Calculated properties

Calculations on an O atom (bonded to 2 Ga and 1 Zn; 3.06 Å from the defect) at interstitial H (charge +1; as a hydroxyl; nearest metals Ga at 2.3 Å, Zn at 2.3 Å, Ga at 2.7 Å, Ga at 3.0 Å and Ga at 3.6 Å) in amorphous gallium-zinc oxide (5:1 Ga:Zn) with r2SCAN (remark: not checked against measurements; a learned potential made the glass; without the cell's charged background, about 0.2 eV higher per unit of positive charge; with the core hole its sign may differ) yield an initial-state oxygen 1s core-electron binding energy minus its mean value in the film without defects of -0.13 eV and an initial-state O 1s core-level binding energy shift relative to the same atom in the defect-free structure of -0.18 eV.
With one-shot HSE06 on r2SCAN+rVV10 orbitals and geometries, we obtain for a slab model of the orthorhombic Pca21 Hf₀.₅Zr₀.₅O₂ (100) surface (free-standing, 6 cation layers) (polar axis c, Hf and Zr in alternating planes, 1×2 cell, bare, doped with 1 Zn for Hf and 1 O vacancy per 51 Å² cell, dopants in the second cation layer at the face with the lower vacuum level before doping) (remark: the same calculation in r2SCAN+rVV10 missed its lab check; the doped film is only metastable with the dopants in the middle; includes a rearrangement of a face with the dopants in the middle) an E_seg (vs. film center, < 0 favorable) of -0.554 eV per Zn.
Calculations on gaseous GeMe2(CF3) (name: dimethyl(trifluoromethyl)germanium) with G0W0@ωB97X-D3(BJ)//ωB97X-D3(BJ) (remark: not checked against measurements) yield an ionization energy of occupied level 7, counted from the highest, degenerate levels grouped of 14.6 eV, an ionization energy of occupied level 8, counted from the highest, degenerate levels grouped of 14.7 eV, an ionization energy of occupied level 9, counted from the highest, degenerate levels grouped of 14.7 eV, an ionization energy of occupied level 10, counted from the highest, degenerate levels grouped of 14.7 eV, an ionization energy of occupied level 11, counted from the highest, degenerate levels grouped of 14.9 eV and an ionization energy of occupied level 12, counted from the highest, degenerate levels grouped of 15.0 eV.
Calculations on the reaction MoH2(Cp)* → MoH2* + (Cp)* on Mo/Si-terminated tetragonal MoSi2(110) with harmonic transition-state theory on RPBE//rev-vdW-DF2 yield a log10 of the forward rate constant in s⁻¹ at 200 °C of -7.2, a log10 of the forward rate constant in s⁻¹ at 300 °C of -3.5, a log10 of the forward rate constant in s⁻¹ at 400 °C of -0.8 and a log10(k_rev/s⁻¹) at 300 °C, per site at unit coverages of 11.0.
Calculations on P42/nmc tetragonal Hf₀.₇₅Zr₀.₂₅O₂ containing 3.12% silicon on the metal sites (σ = 0, single SQS configuration, Hf₂₃Zr₈SiO₆₄) with LDA (remark: not checked against measurements) yield a pseudocubic short-axis length of 5.005 Å, a length of the middle pseudocubic axis of 5.007 Å and a largest of the three pseudocubic cell lengths of 5.091 Å.
Calculations on Mnᵢ in 4H-SiC (4H, q = +1) with HSE06 (partly with r2SCAN force constants) + T-matrix (remark: not checked against measurements; the defect's scattering is probably a little low; a charged defect's resonance can depend on the cell's size) yield a lowest phonon resonance frequency (sharp or broad resonance) in the scattering phase shifts of 9.9 THz.
With r2SCAN, we obtain for Nᵢ in W₂C (P3̄1m) (energetically preferred kick-out site, N on the C site with the C atom pushed off-lattice, N coordinated by 6 W) a N LVM energy (lowest of 3 modes, fixed host) of 56 meV, a ħω_2 of N in the frozen host (ω_1 ≤ ω_2 ≤ ω_3) of 67 meV and an energy of the highest of the three local vibrational modes of N in a frozen host lattice of 74 meV.
Calculations on the etch reaction LiF(s) + H2O(g) → Li(OH)(g) + HF(g) of solid LiF (Fm-3m) with HSE06-D3(BJ)//r2SCAN+rVV10 (remark: only r2SCAN+rVV10 has a lab check's verdict) yield a net reaction energy per atom removed of 3.88 eV.
Calculations on a single adsorbed gold atom on (0001)-oriented ruthenium strained 1.5% in biaxial tension with r2SCAN+rVV10 (remark: this method missed its lab check on metal adatoms; the program warned about an electronic state) yield an adatom adsorption energy, E_ads = E(slab+atom) − E(slab) − E(atom) of -3.801 eV.
With HSE06, we obtain for a Si dangling bond (backed by three C) with added SH near the interface of Al2O3 on 4H-SiC(0001) (0.9 Å deep in 4H-SiC, interface 1, Si-face (0001) 4H-SiC/Al₂O₃) (remark: one site in one model; the passivant also bonds to other atoms; the passivant doesn't stay bonded at the defect; the defect moves or rebonds away from this site; its depth differs with its charge; this method missed its lab check) a Fermi contact coupling of 33S at the atom carrying the most spin, charge state +1 of 24.5 MHz.
Calculations on an O vacancy near the interface of amorphous Al2O3 on β-Ga2O3(-201) (3.3 Å into the β-Ga2O3 from interface 1) with HISS (remark: one site in one model; a metastable level in HSE06; the same calculation in HSE06 missed its lab check) yield an E(+2/+1) − E_V(β-Ga₂O₃) of 3.91 eV and an E(+1/0) − E_V(β-Ga₂O₃) of 3.60 eV.
With r2SCAN, we obtain for BAs (F4̄3m) (relaxed [100] tensile loading at a fixed hydrostatic pressure of 4 GPa, with the pressurized crystal as the stress and strain reference) a volume strain ε_V in tension at ε = 1% of 0.6 %, a volume strain ε_V in tension at ε = 2.5% of 1.5 %, a volume strain ε_V in tension at ε = 5% of 3.2 %, a volume strain ε_V in tension at ε = 7.5% of 5.0 %, a volume strain ε_V in tension at ε = 10% of 6.9 % and a volume strain ε_V in tension at ε = 12.5% of 8.9 %.
Calculations on the reaction Al(acnac)2* + F* + Hacnac(g) → Al(acnac)3* + HF(g) (acnac = 4-iminopent-2-en-2-olate) at a top Al atom (originally bonded to 5 F) on α-AlF₃(011̄2), five-coordinated site (surface area of 1.92 nm² per cell) with ωB97M-V//r2SCAN+rVV10 (remark: not checked against measurements; a state may be metastable) yield a reaction energy of ligand uptake of 1.26 eV.
With binary-encounter-Bethe (BEB) theory on Hartree-Fock orbitals with an ωB97M-V threshold, we obtain for gaseous Pt(OH)(Me-amd) (name: (N,N'-dimethylacetamidinato)(hydroxo)platinum) (remark: not checked against measurements) a maximum total electron-impact ionization cross section of 21.5 Å² and an electron energy at the ionization cross section maximum of 80 eV.
With r2SCAN ΔSCF, we obtain for an In atom (with a share of the trapped electrons; neighbours O at 2.11, 2.16, 2.24 and 2.26 Å; nearest metal In at 2.98 Å; 3.97 Å from the defect) at interstitial H (charge -1; as a hydroxyl; nearest metals Zn at 2.7 Å, In at 2.7 Å, Zn at 2.8 Å, Zn at 3.1 Å and Zn at 3.1 Å) in amorphous indium-zinc oxide (1:2 In:Zn) (remark: not checked against measurements; a learned potential made the glass; it may ionize in a larger cell; metals trap two of the electrons, and in HSE06 such forms are almost never as stable as charge +1; includes a lasting rearrangement of the glass; without the cell's charged background, about 0.2 eV higher per unit of positive charge) an In 3d XPS binding energy shift vs. the mean over In atoms in the defect-free film of -0.39 eV.
With RPBE on rescaled r2SCAN geometries, we obtain for one N atom captured by the W monovacancy in WSi₂ (I4/mmm) (N coordinated by 4 Si, vacancy formation energy included, N referenced to N₂ gas and removed W to elemental W) (remark: not checked against measurements; vacancy energies converge slowly with the cell's size in this crystal) a heat of solution without zero-point correction of 3.88 eV and a ZPE-corrected solution energy (ZPE from r2SCAN) of 3.91 eV.
Calculations on one N2 molecule in LaAlO₃ with an amorphous structure (at one cell's bottleneck, in a ring of 2 Al, 2 La and 4 O atoms, centred 1.54 Å from the nearest atom of the undisturbed glass, closest contact N to O 2.32 Å) with PBE0-D3(BJ) on r2SCAN+rVV10 geometries (remark: not checked against measurements; a learned potential made the glass; bonds of the glass change; a lower path may be missing) yield an energy barrier for permeation from the gas phase to the highest saddle point on the most favourable path through the glass of 3.22 eV and a diffusion barrier (highest point on the lowest-barrier path through the glass, relative to the lowest-energy site) of 2.60 eV.
Calculations on the aqueous cleavage of the Ge-N bond of GeF3-NHGe(OH)3 (a cluster model of the oxidised surface of a nitride of Ge) by HF2⁻ (3 further explicit waters, etchant at 1 mol/L, associative path) with ωB97M-V/SMD//B3LYP-D4 (remark: this method missed its lab check) yield a contribution of the gas-phase electronic energy to Δ‡G at T = 25 °C of -7.6 kJ mol⁻¹, a contribution of implicit solvation to the free energy of activation at 25 °C of 65.4 kJ mol⁻¹, a contribution of the zero-point energy change to the free energy of activation at 25 °C of -6.2 kJ mol⁻¹, a thermal enthalpy term in the activation free energy at 25 °C of 2.0 kJ mol⁻¹ and an entropic component of the activation free energy (−TΔS, 25 °C) of -5.5 kJ mol⁻¹.
Calculations on an O atom (bonded to 2 In and 1 Ga; 3.43 Å from the defect) at an O vacancy (charge +2; the missing O was bonded to 3 Ga; nearest metals Ga at 2.2 Å, Ga at 2.5 Å, Ga at 2.6 Å, Ga at 2.8 Å and Ga at 3.1 Å) in amorphous In-Ga oxide (In:Ga = 2:1) with HSE06 on r2SCAN geometries (remark: such values missed their lab check; a learned potential made the glass; the structure isn't a minimum in HSE06) yield a ¹⁷O QCC (C_Q) of 5.20 MHz.
Calculations on vanadium (V, which isn't a vacancy) on Ti's site in anatase TiO2 (I41/amd) (charge 0, spin 1/2, about Cs symmetry, nucleus: V with 6 O at 1.77 to 2.08 Å, part of the defect and with the most spin) with HSE06 (remark: not checked against measurements) yield an eQV_zz/h (⁵¹V) of -6.39 MHz and an electric field gradient asymmetry parameter of 0.05.
Calculations on hafnium at the coincidence-lattice interface between the (001) faces of Mo and TiN (substitutional solute on the Mo sublattice at 2.9 Å from the interfacial plane, 0.79 nm² per solute, 8:9 supercell matching, rotation 45°, in-plane strain in TiN of -0.7% and -0.7%) with r2SCAN (remark: not checked against measurements; an idealized interface, with no sites tried inside the TiN) yield an E_seg vs. substitutional solute in bulk Mo (E_seg < 0: segregation favored) of 0.05 eV.
With rev-vdW-DF2, we obtain for CH3C(CH2)NCCH3 adsorbed on Al/Cu-terminated θ-CuAl2(101) (remark: this method missed its lab check) a formation energy w.r.t. CH₄(g) + NH₃(g) + H₂(g) of 4.87 eV.
With r2SCAN+rVV10, we obtain for the reaction Si-O + CH3OH → Si-OCH3 + H-O of one molecule with one Si-O bond in amorphous SiOC (9 at.% C, no H, modeled as Si₄₂C₁₀O₆₄) (at one 1.68 Å bond in a bridge with Si–O–Si angle 125°, chosen for an energetically low product, nearest neighbours 3 O and 1 C for the attacked Si and 2 Si for the leaving O) (remark: this method missed its lab check on reaction energies; the glass is a bond-switching model) a Δ_rE relative to the infinitely separated molecule and glass, negative if exoergic of -1.79 eV.
With optB88-vdW//rev-vdW-DF2, we obtain for atomic Br on Si-terminated Mo₃Si(110) with 11.8 Si per nm² preadsorbed (in-plane cell area 1.35 nm²) (remark: the same calculation in rev-vdW-DF2 missed its lab check on clean surfaces; the surface itself rearranges) an energy of adsorption (negative = exothermic) of -2.97 eV and a change in adsorbate binding energy from the clean surface (positive = weakened, negative = strengthened) of -0.05 eV.
Calculations on vacancy-mediated Rh diffusion in Ir (Fm3̄m) (Ir-site substitutional–vacancy pair, vacancy also on the Ir site) with RPBE on r2SCAN geometries (remark: the same calculation in r2SCAN missed its lab check on differences between solutes) yield an activation energy of diffusion with equilibrium vacancies of 3.91 eV and an activation energy of diffusion at a fixed vacancy concentration of 2.43 eV.
Calculations on an O atom (bonded to 1 In, 1 Ga and 2 Zn; to 1 In, 1 Ga and 1 Zn without the defect; 3.17 Å from the defect) at an O vacancy holding two H (charge +2; as one H on metal and a hydroxyl; the missing O was bonded to 2 In and 1 Ga; nearest metals Ga at 1.7 Å, In at 2.3 Å, In at 2.9 Å, In at 3.3 Å and Zn at 3.4 Å) in a-InGaZnO (In:Ga:Zn = 3:1:1) with LAK on r2SCAN geometries (remark: such values missed their lab check; a learned potential made the glass; includes a lasting rearrangement of the glass) yield a ¹⁷O QCC (C_Q) of -4.00 MHz.
With HSE06 on r2SCAN geometries, we obtain for Ti-substituted Si₃Ge (P-4m2, 2.08% of Si atoms replaced, dopant density 7.5×10²⁰ cm⁻³) (ordered alloy, periodic array of neutral dopants, site beside 2 Si and 2 Ge, at the undoped r2SCAN lattice, no spin-orbit coupling) (remark: not checked against measurements) an electron–dopant scattering potential (rms matrix element × cell volume) for states 0.57 Å⁻¹ apart and 0.21 eV from the band edge of 72 eV Å³.
With r2SCAN with HSE06 band edges, we obtain for interstitial Li in cubic SrTiO3 (Pm-3m) (in the growth that favours it most, with chemical potentials relative to the elements of -0.44 eV for Li) (remark: a lower state may be missing; not checked against measurements) a formation energy (charge +1, Fermi level at VBM) of -1.93 eV and an E_form (E_F at midgap) of -0.26 eV.
With HSE06, we obtain for the Se_Si-B_Si associate in Si (charge 0, spin 1/2, about Cs symmetry, nucleus: B with 3 Si at 2.07 Å and 1 Se at 2.38 Å, part of the defect, 4.1 Å from the atom with the most spin) (remark: probably depends on the cell's size; in a test radical the isotropic part was over 25% off the all-electron value) a principal ¹¹B hyperfine coupling constant of smallest magnitude of 2.59 MHz, a ¹¹B principal hyperfine component A_2 (intermediate in magnitude) of 2.59 MHz, a boron-11 HFC principal value (largest in magnitude) of 16.6 MHz and a core-polarization contribution to the ¹¹B isotropic hyperfine coupling constant of -6.31 MHz.
Calculations on a free-standing (111) film of 6 cation layers cut from polar orthorhombic (Pca21) HfO2 (polar axis c, with 1 × (OH⁻ added on the positive face and H⁺ added on the negative face), doped with 2 N for O and 1 O vacancy per 45 Å² cell, dopants in the middle layers) with r2SCAN on r2SCAN+rVV10 geometries (remark: not checked against measurements; the doped film is only metastable; sensitive to the arrangement of H; its sign can depend on which middle layer the dopants took) yield a vacuum-level step change ΔΔE_vac (doped minus undoped, positive minus negative side of the polarisation) of 0.10 eV.
With r2SCAN, we obtain for an O atom (bonded to 2 Ga and 1 Zn at 1.80 to 1.98 Å) in a-InGaZnO (In:Ga:Zn = 1:4:1) (undefected host, quenched structure no. 3) (remark: such values missed their lab check; a learned potential made the glass) a ¹⁷O QCC (C_Q) of -4.88 MHz and a quadrupolar asymmetry parameter η_Q of 0.76.
With r2SCAN ΔSCF, we obtain for an O atom (neighbours Ga at 1.78 Å (which has 4 O), In at 1.97 Å (4 O); 2.92 Å from the defect) at an O vacancy (charge 0; the missing O was bonded to 2 In and 1 Ga; nearest metals In at 1.8 Å, Ga at 1.8 Å, In at 2.5 Å, Ga at 3.6 Å and Ga at 3.6 Å) in amorphous indium-gallium oxide (1:2 In:Ga) (remark: not checked against measurements; a learned potential made the glass) an O 1s XPS binding energy shift vs. the mean over O atoms in the defect-free film of -0.54 eV.